Simulation summary

[HSE] magnesium oxide (MgO), technetium substitutional on magnesium, charge 0, spin 1/2, about D4h symmetry, nucleus: Mg with 6 O at 2.09 to 2.12 Å, 2.99 Å from the atom with the most spin, mean of 4 alike (remark: the isotropic part lacks core polarization): ²⁵Mg isotropic hyperfine coupling constant = -0.20 MHz, anisotropic ²⁵Mg hyperfine coupling constant b (A∥ = a + 2b) = -0.15 MHz